Calculated properties

Sr<sub>2</sub>Zn(OH)<sub>6</sub> [P2<sub>1</sub>/c, no. 14] by r2SCAN => highest phonon frequency 3685 cm-1, highest longitudinal phonon frequency at gamma 3685 cm-1, mean phonon frequency 835 cm-1, Debye temperature of the mean phonon frequency 1602 K, widest phonon gap 2565 cm-1, zero point energy 155.3 meV/atom
MnFe3Al4 [P4/mmm] by r2SCAN => highest phonon frequency 419 cm-1, mean phonon frequency 249 cm-1, Debye temperature of the mean phonon frequency 478 K, widest phonon gap 0 cm-1, zero point energy 46.3 meV/atom, isochoric specific heat at 298 K 0.531 J/(g K)
NiTiO3 [R3c] by r²SCAN+U => highest phonon frequency 774 cm-1, mean phonon frequency 375 cm-1, Debye temperature of the mean phonon frequency 720 K, widest phonon gap 85 cm-1, zero point energy 69.8 meV/atom, isochoric specific heat at 298 K 0.608 J/(g K)
Mn3O2F4 [P42/mnm] by r²SCAN+U => highest phonon frequency 691 cm-1, highest longitudinal phonon frequency at gamma 689 cm-1, mean phonon frequency 309 cm-1, Debye temperature of the mean phonon frequency 593 K, widest phonon gap 31 cm-1, zero point energy 57.5 meV/atom
calcium ferrite-type MgAl<sub>2</sub>O<sub>4</sub> by r2SCAN => highest phonon frequency 901 cm-1, highest longitudinal phonon frequency at gamma 901 cm-1, mean phonon frequency 459 cm-1, Debye temperature of the mean phonon frequency 881 K, widest phonon gap 0 cm-1, zero point energy 85.4 meV/atom; vs lab value: MgAl2O4 (Fd-3m): Debye temperature 863 K (298 K, from elastic constants)
SrHfO<sub>3</sub> [Pnma, no. 62] by r2SCAN => highest phonon frequency 814 cm-1, mean phonon frequency 298 cm-1, Debye temperature of the mean phonon frequency 572 K, widest phonon gap 112 cm-1, zero point energy 55.5 meV/atom, isochoric specific heat at 298 K 0.325 J/(g K); vs lab value: Debye temperature 490 K (orthorhombic perovskite, ceramic, from elastic constants, 91% dense, ultrasonic pulse-echo)
RbSnSe2S [P-1] by r²SCAN+rVV10 => highest phonon frequency 349 cm-1, mean phonon frequency 136 cm-1, Debye temperature of the mean phonon frequency 261 K, widest phonon gap 48 cm-1, zero point energy 25.3 meV/atom, isochoric specific heat at 298 K 0.301 J/(g K)
Co<sub>3</sub>Ni [P6<sub>3</sub>/mmc, no. 194] by r2SCAN => highest phonon frequency 311 cm-1, mean phonon frequency 216 cm-1, Debye temperature of the mean phonon frequency 415 K, widest phonon gap 0 cm-1, zero point energy 40.2 meV/atom, isochoric specific heat at 298 K 0.385 J/(g K)